PET-MAD-S 1.6 (machine-learned potential) gives Na5AuBr3Cl [No. 8] a mean atomic volume of 25 Å3/atom. PBEsol predicts that Sr8TeSe5 [No. 12] has a mean atomic volume of 34 Å3/atom. PBEsol gives Cu6BiSbTe8 [No. 38] a mean atomic volume of 27 Å3/atom. r²SCAN gives HfZr2Fe6Al3 [No. 71] (remark: doubtful: the cells may be in different spin or electronic states, so their differences needn't come from the stated change) a mean atomic volume of 15 Å3/atom.